Simulation summary

1. Cu3PtSr2Ge4 [No. 21], Ge-site Al (site 3 of 3), site fraction 1/12: r2SCAN+SOC (remark: doubtful: it includes the strain energy of another functional's geometry) substitution energy 0.08 eV
2. ZnPo [F-43m], Ga substituting for Zn, 1 in 16: r2SCAN meta-GGA (remark: doubtful: the k-mesh, or the interpolation on it, may be too coarse) substitution energy 0.74 eV
3. SnSi3 [No. 156], Sn-site Ge (site 2 of 2), site fraction 1/8: r2SCAN meta-GGA substitution energy -0.43 eV
4. AgP2BiS6 [No. 2], S-site Cl (site 2 of 6), site fraction 1/24: r2SCAN meta-GGA substitution energy 0.73 eV
5. Ir2SrGe2 [No. 139], Ir-site Ag, site fraction 1/10: DFT (PBEsol) substitution energy 1.50 eV
6. In4Ga2N3As3 [P3m1], Cd substituting for In (site 4 of 4), 1 in 16: r2SCAN+D4 substitution energy 0.32 eV
7. CrVO4-type AlPO4, P-site As, site fraction 1/8: PET-OMat-S (machine-learned potential) substitution energy 4.11 eV
8. Rh2ScSi2 [No. 139], Rh-site Pt, site fraction 1/10: r2SCAN meta-GGA substitution energy 0.17 eV
9. TaO [No. 221], Ta-site Sb, site fraction 1/12: WC (remark: doubtful: it includes the strain energy of another functional's geometry) substitution energy 4.20 eV
10. cubic perovskite BaMoO3 [Pm-3m], Si substituting for Mo, 1 in 8: TM (remark: doubtful: it includes the strain energy of another functional's geometry) substitution energy -0.88 eV
11. PdYMg2 [No. 63], Pd-site Pt, site fraction 1/6: r2SCAN+SOC (remark: doubtful: it includes the strain energy of another functional's geometry) substitution energy -0.84 eV
12. Rh5FeTi2B2 [No. 127], Rh-site Pd (14-fold site), site fraction 1/20: DFT (PBEsol) substitution energy 0.57 eV